compound, theory, lattice parameter a [Å], expt.
rocksalt RbCl, optB88-vdW, 6.557, a = 6.553 Å (rock-salt)